Simulation summary

DFT-PBEsol predicts that ordered In$_{0.5}$Al$_{0.25}$Ga$_{0.25}$S (No. 5) has a directionally averaged hole effective mass (harmonic mean) of 0.491 m_e, an arithmetic mean of the Voigt and Reuss shear moduli of 10.64 GPa, a Hill-averaged Young's modulus of 27.69 GPa, an ω$_{max}$(Γ) of the simulation cell of 454.1 cm-1, a mixing energy relative to InAlS$_{2}$ and InGaS$_{2}$ in the P$\bar{1}$ structure of 1.277 meV/atom and a Poisson's ratio (Voigt–Reuss–Hill average) of 0.302.
r2SCAN+rVV10 gives AgCuCdSnSe2S2 (P1) (remark: doubtful: the gap is so narrow that the bands may be inverted) a directionally averaged hole effective mass (harmonic mean) of 0.391 m_e.
DFT (LDA) predicts that ZnHgMgTe$_{3}$ (No. 25) has a directionally averaged hole effective mass (harmonic mean) of 0.154 m_e.
DFT (LDA) gives Ga$_{4}$CdP$_{4}$Se (No. 160) a directionally averaged hole effective mass (harmonic mean) of 0.208 m_e.
r2SCAN+D4 gives Ra$_{2}$Rb$_{2}$O$_{3}$ (No. 12) (remark: doubtful) a directionally averaged hole effective mass (harmonic mean) of 1.955 m_e.
DFT-PBEsol gives ZnCdMgTe$_{3}$ (No. 8) a directionally averaged hole effective mass (harmonic mean) of 0.258 m_e, an arithmetic mean of the Voigt and Reuss shear moduli of 15.43 GPa, a Hill-averaged Young's modulus of 41.22 GPa, a Poisson's ratio (Voigt–Reuss–Hill average) of 0.336 and an isotropic aggregate V$_{P}$ of 3.498 km/s.
BLYP gives ordered Na$_{0.5}$Cs$_{0.5}$BaCl$_{3}$ (No. 146) (remark: doubtful) a directionally averaged hole effective mass (harmonic mean) of 5.234 m_e.
DFT (r2SCAN) predicts that IrLiRb$_{2}$I$_{2}$Br$_{4}$ (No. 12) (remark: doubtful) has a directionally averaged hole effective mass (harmonic mean) of 2.179 m_e.